Simulation summary

We ran SCAN on CoAl3Cu2 [P4mm, No. 99] (pressure: 1.5 GPa) and found that its density of states within about 0.2 eV of the Fermi energy is 0.419 states/eV per atom.

We ran PBEsol on Hf2TiC3 [P-3m1] and found that its density of states within about 0.2 eV of the Fermi energy is 0.149 states/eV per atom.

When fcc Ir [Fm-3m] is calculated with SCAN, the density of states within about 0.2 eV of the Fermi energy is 0.765 states/eV per atom and the average Fermi velocity is 8.773 10⁵ m/s.

When MoSi2-type Au2Al [I4/mmm] (at 16 GPa) is calculated with PBEsol, the density of states within about 0.2 eV of the Fermi energy is 0.223 states/eV per atom and the average Fermi velocity is 11.67 10⁵ m/s.

When Zr2NiZnGe2 [Immm, No. 71] (-2.4% (010) biaxial strain) is calculated with PBE, the density of states within about 0.2 eV of the Fermi energy is 0.445 states/eV per atom, the strain energy per atom is 15.69 meV per atom and the mean biaxial stress (tension positive) is -6.253 GPa.

When Ru5Pt3 [Pmm2, No. 25] (+1% [100] uniaxial strain) is calculated with PBE, the density of states within about 0.2 eV of the Fermi energy is 1.193 states/eV per atom, the strain energy per atom is 1.460 meV per atom and the stress along the uniaxial loading direction (positive for tension) is 3.161 GPa.

When ThB6 [Pm-3m] (+0.8% biaxial strain in the (001) plane) is calculated with PBEsol, the density of states within about 0.2 eV of the Fermi energy is 0.230 states/eV per atom, the strain energy per atom is 2.181 meV per atom and the mean biaxial stress (tension positive) is 4.364 GPa.

We ran WC on LaPd2P2 [I4/mmm] and found that its density of states within about 0.2 eV of the Fermi energy is 0.313 states/eV per atom.

When SnHgSeTe [Pmm2, No. 25] is calculated with PW91, the density of states within about 0.2 eV of the Fermi energy is 0.199 states/eV per atom and the average Fermi velocity is 6.707 10⁵ m/s.

When Ta2TiVC4 [Pmmm, No. 47] (+0.8% (010) biaxial strain) is calculated with PBEsol, the density of states within about 0.2 eV of the Fermi energy is 0.380 states/eV per atom, the strain energy per atom is 2.995 meV per atom and the mean biaxial stress (tension positive) is 6.089 GPa.

We ran PBEsol on LiIn [Fd-3m, No. 227] and found that its density of states within about 0.2 eV of the Fermi energy is 0.189 states/eV per atom and its average Fermi velocity is 6.140 10⁵ m/s.

We ran LDA on Sn3Ge [C2/m] and found that its density of states within about 0.2 eV of the Fermi energy is 0.426 states/eV per atom.

We ran PBEsol on HfZr2N3 [I4/mmm, No. 139] (+1.6% strain along [001], no Poisson relaxation) and found that its density of states within about 0.2 eV of the Fermi energy is 0.315 states/eV per atom, its strain energy per atom is 5.075 meV per atom and its stress along the uniaxial loading direction (positive for tension) is 8.691 GPa.

When 1T-tantalum diselenide (-3% (0001) biaxial strain) is calculated with LDA, the density of states within about 0.2 eV of the Fermi energy is 0.453 states/eV per atom, the average Fermi velocity is 6.412 10⁵ m/s, the strain energy per atom is 21.20 meV per atom and the mean biaxial stress (tension positive) is -5.914 GPa.

When MoGe [P213, No. 198] (lattice fixed to that of RuGe) is calculated with PBEsol, the density of states within about 0.2 eV of the Fermi energy is 0.669 states/eV per atom.

When zirconium monosulfide [P4/nmm, No. 129] (+2% biaxial (100) strain at constant perpendicular cell length) is calculated with LDA (VWN), the density of states within about 0.2 eV of the Fermi energy is 0.669 states/eV per atom and the average Fermi velocity is 4.973 10⁵ m/s.

We ran r2SCAN on Fe4Co5Ni [P4/mmm, No. 123] (-1.5% [100] uniaxial strain) and found that its density of states within about 0.2 eV of the Fermi energy is 0.508 states/eV per atom, its spin polarization near E_F is -46.21 %, its maximum spin magnetic moment on a single atom is 2.988 μ_B, its strain energy per atom is 1.825 meV per atom and its stress along the uniaxial loading direction (positive for tension) is -2.851 GPa.

We ran LDA on a two-dimensional (2D) nanosheet of CrAsSe4 and found that its density of states within about 0.2 eV of the Fermi energy is 0.539 states/eV per atom, its spin polarization near E_F is 38.21 % and its maximum spin magnetic moment on a single atom is 2.032 μ_B.

When Ti2MoWCN [Imm2] (+1.5% biaxial strain in the (001) plane) is calculated with LDA, the density of states within about 0.2 eV of the Fermi energy is 0.879 states/eV per atom.

We ran PBE on PtIrGeSi [Pmn21] (+2% uniaxial strain along [010], other dimensions held) and found that its density of states within about 0.2 eV of the Fermi energy is 0.177 states/eV per atom, its strain energy per atom is 6.217 meV per atom and its stress along the uniaxial loading direction (positive for tension) is 6.176 GPa.

When MoPtS4 [C2/m] is calculated with r²SCAN+rVV10, the density of states within about 0.2 eV of the Fermi energy is 0.499 states/eV per atom.

We ran r2SCAN on C15 CaPt2 [Fd-3m] and found that its density of states within about 0.2 eV of the Fermi energy is 0.660 states/eV per atom, its Voigt–Reuss–Hill shear modulus is 64.60 GPa, its VRH-averaged elastic modulus E is 169.3 GPa, its c11 is 215.1 GPa, its c12 is 115.3 GPa and its c44 is 76.81 GPa.

We ran PBE+D3(BJ) on rutile WO2 [P42/mnm] and found that its density of states within about 0.2 eV of the Fermi energy is 0.294 states/eV per atom, its Voigt–Reuss–Hill shear modulus is 151.6 GPa, its VRH-averaged elastic modulus E is 389.0 GPa and its energy per atom referenced to the P63/mmc structure is 36.74 meV per atom.

When β-nickel monoaluminide is calculated with r2SCAN, the density of states within about 0.2 eV of the Fermi energy is 0.400 states/eV per atom and the average Fermi velocity is 7.226 10⁵ m/s.

When RhPtTi2 [P4/mmm] is calculated with PBEsol, the density of states within about 0.2 eV of the Fermi energy is 1.183 states/eV per atom, the average Fermi velocity is 3.469 10⁵ m/s, the Drude plasma energy ħω_p averaged over directions is 5.716 eV, the intraband plasma energy for polarisation parallel to the basal plane is 5.810 eV, the c-axis unscreened plasma energy is 5.523 eV and the directionally averaged resistivity–mean free path product is 6.290 10⁻¹⁶ Ω m².

We ran PBEsol on TiRhAl2 [I4/mmm, No. 139] (lattice fixed to that of TiCoAl2) and found that its density of states within about 0.2 eV of the Fermi energy is 0.805 states/eV per atom, its average Fermi velocity is 2.357 10⁵ m/s, its spin polarization near E_F is 71.52 % and its maximum spin magnetic moment on a single atom is 0.865 μ_B.

When WReS2Se2 [P3m1, No. 156] is calculated with PBE, the density of states within about 0.2 eV of the Fermi energy is 0.490 states/eV per atom.

When Zr2VN3 [Immm] is calculated with TPSS, the density of states within about 0.2 eV of the Fermi energy is 0.387 states/eV per atom, the spin polarization near E_F is 15.94 % and the maximum spin magnetic moment on a single atom is 1.429 μ_B.

We ran PBE on diamond-cubic Ge [Fd-3m] and found that its density of states within about 0.2 eV of the Fermi energy is 0.030 states/eV per atom.

We ran PBEsol on Co4HfZrGe4 [Cmmm, No. 65] and found that its density of states within about 0.2 eV of the Fermi energy is 0.641 states/eV per atom.

We ran PBE on La2CaMoO6 [R-3] and found that its density of states within about 0.2 eV of the Fermi energy is 0.508 states/eV per atom, its spin polarization near E_F is 100 % and its maximum spin magnetic moment on a single atom is 1.522 μ_B.

When Ca6AuAl [C2/m, No. 12] is calculated with WC, the density of states within about 0.2 eV of the Fermi energy is 1.017 states/eV per atom.